First-principles data

Co2RuBe3 in C2/m, (101) surface
functional: DFT-r2SCAN
surface energy: 2.5 J/m²

Mn2SiO4 in I-42d, (001) surface
functional: DFT-r2SCAN
surface energy: 1.1 J/m²

gallium ferrite (FeGaO3) in P63/mmc, hexagonal, (10-12) face
functional: r²SCAN+U
surface energy: 1.2 J/m²

molybdenum trifluoride (MoF3) in Pm-3m, cubic, (210) face
functional: r²SCAN+U
remark: may be polar
surface energy: 1.1 J/m²

LuYCo2C2 in Pmmm, (013) surface
functional: DFT-r2SCAN
surface energy: 2.0 J/m²

Nb4Mn6NiBe in P-3m1, trigonal, (10-13) face, no spin
functional: DFT-PBEsol
surface energy: 3.3 J/m²

YCo in I41/amd, (001) surface
functional: DFT-r2SCAN
surface energy: 1.3 J/m²

Si(SeO3)2 in P63mc, (11-22) surface
functional: DFT-r2SCAN
surface energy: 0.3 J/m²

vanadium dioxide(B), (001) face
functional: DFT-r2SCAN
surface energy: 0.6 J/m²

Pb2TiTcO6 in C2/m, (011) surface
functional: DFT-r2SCAN
surface energy: 0.9 J/m²

Mn3IrAl in P212121, (011) surface
functional: DFT-r2SCAN
surface energy: 1.9 J/m²

orthorhombic silicon disulfide, (010) face
functional: DFT-r2SCAN
surface energy: 0.0 J/m²

Mn3Co2 in R-3m, (0001) surface
functional: DFT-r2SCAN
surface energy: 2.3 J/m²

Zn2SiO4 in P4122, (103) surface
functional: DFT-r2SCAN
remark: may be polar
surface energy: 1.3 J/m²

NaBaAlTeO6 in F-43m, cubic, (100) face
functional: DFT-r2SCAN
remark: may be polar
surface energy: 1.2 J/m²

AgInCr4Se8 in F-43m, cubic, (110) face
functional: DFT-r2SCAN
surface energy: 0.8 J/m²

MnCr2VTe6 in I41/amd, (110) surface
functional: DFT-r2SCAN
surface energy: 0.4 J/m²

IrB in I41md, (105) surface
functional: DFT-r2SCAN
surface energy: 1.9 J/m²

Na2MgSc2Te5 in C2/m, (51-2) surface
functional: r²SCAN+rVV10
surface energy: 0.4 J/m²

CaCl2 in Pbca, (211) surface
functional: DFT-r2SCAN
surface energy: 0.3 J/m²

MgBe12C5N2 in R-3m, rhombohedral, (01-15) face
functional: DFT-r2SCAN
remark: may be polar
surface energy: 1.8 J/m²

Fe3Ni in P63/mmc, (10-10) surface
functional: DFT-r2SCAN
remark: perhaps lowered by a distortion
surface energy: 2.1 J/m²

Mg8CuAs6 in P31m, trigonal, (11-22) face
functional: DFT-r2SCAN
surface energy: 0.7 J/m²

K3TiMnFeAs4 in Aem2, orthorhombic, (111) face
functional: r²SCAN+rVV10
surface energy: 0.5 J/m²

Li6SbN in Cmme, orthorhombic, (311) face
functional: r²SCAN+rVV10
surface energy: 0.5 J/m²

FrMoO3F in P4bm, tetragonal, (110) face
functional: r²SCAN+rVV10
surface energy: 0.5 J/m²

LaMoO3 in Pnma, orthorhombic, (001) face
functional: DFT-r2SCAN
remark: may be polar
surface energy: 1.6 J/m²

La2Pd17 in R-3m, rhombohedral, (11-20) face, another cut
functional: DFT-r2SCAN
surface energy: 1.5 J/m²

Ca2TaWO6 in P21/c, monoclinic, (100) face
functional: DFT-r2SCAN
surface energy: 1.4 J/m²

Hf2Si in Fddd, (013) surface
functional: DFT-r2SCAN
surface energy: 2.2 J/m²

Zn2SnSbAsTe in P3m1, trigonal, (01-13) face
functional: r²SCAN+rVV10
surface energy: 0.6 J/m²

phosphonium bromide (PH4Br) in P4/nmm, tetragonal, (201) face
functional: r²SCAN+rVV10
surface energy: 0.3 J/m²